Calculated properties

- Cu6Sn5 (001)/YRh2 (110) stack: r2SCAN+rVV10 work of separation 3.08 J m-2, shortest nearest-neighbor distance across the interface 2.47 angstrom, V_CPD 0.30 eV
- Ti2Se (100)/V3Sn (100) stack: r2SCAN+rVV10 work of separation 2.95 J m-2, shortest nearest-neighbor distance across the interface 2.36 angstrom, V_CPD 0.16 eV
- ZrN (100)/Ta2N (10-10) stack: r2SCAN+rVV10 work of separation 2.83 J m-2, shortest nearest-neighbor distance across the interface 2.22 angstrom, V_CPD -2.15 eV
- I4/m Ga2Te5(101) on R-3m CaCN2(11-20): r2SCAN+rVV10 work of separation 0.47 J m-2, shortest nearest-neighbor distance across the interface 1.96 angstrom, interfacial dipole 1.26 eV
- I4/mcm Zr2Ni(211) on P6/mmm YSi2(11-20): r2SCAN+rVV10 work of separation 3.32 J m-2, shortest nearest-neighbor distance across the interface 2.24 angstrom, V_CPD 0.31 eV
- Fe3Al (111)/Cs2ZrCl6 (111) stack: r2SCAN+rVV10 (remark: this method failed a lab check: work of separation) work of separation 0.59 J m-2
- VRh3 (100)/FeSe2 (101) stack: r2SCAN+rVV10 (remark: this method failed a lab check: work of separation) work of separation 2.73 J m-2
- TaGe2 (10-10)/AlP (110) stack: r2SCAN+rVV10 (remark: this method failed a lab check: work of separation) work of separation 1.81 J m-2